Calculations on a neutral hafnium-on-lithium antisite defect in InRh4Hf2Li (space group R-3m) (32-atom host supercell) with RPBE (remark: doubtful) yield a N(E) within ~0.4 eV of E_F of 0.429 states/eV per atom. Calculations on the (11-20) wurtzite BN surface (6.4 Å slab) with PBEsol yield a mean distance to the closest neighbouring atom of 1.491 Å, a film thickness t from the outermost nuclear positions of 5.012 Å and a closest atom–atom distance of 1.413 Å. With r2SCAN, we obtain for the (10-10) Mo2AlKO8 surface (space group P-3m1) (9.7 Å slab) an ionization potential of 6.61 eV. With PBEsol, we obtain for InZnNiLu (space group F-43m) a single-crystal elastic constant C44 of 59.59 GPa, an isotropic Poisson ratio (VRH) of 0.326, a polycrystalline P-wave velocity of 3.932 km s⁻¹, a polycrystalline transverse sound velocity of 1.997 km s⁻¹ and a θ_D^el of 259.9 K.